Calculated properties

We ran HSE06@PBE on the (010) surface of HfSiO4 (Cmmm) (12.9 Å film) and found that its E_vac − E_CBM is 5.0 eV.

We ran DFT-PBEsol on Ga3AlIn2N6 (Cm, #8) (remark: doubtful: it includes the strain energy of another functional's geometry) and found that its E_form is -0.5 eV atom⁻¹.

We ran PET-OMat-S+D3(BJ) (machine-learned potential) on Ga2TeSe (P3m1, #156) and found that its GH is 17.80 GPa, its E_VRH is 44.20 GPa, its C11 is 78.63 GPa, its C12 is 21.80 GPa, its C13 is 9.98 GPa and its C33 is 36.90 GPa.

When CdCl2 (R-3m, #166) is calculated with r²SCAN+D3(BJ) (remark: doubtful), the directionally averaged hole effective mass (harmonic mean) is 1.324 mₑ.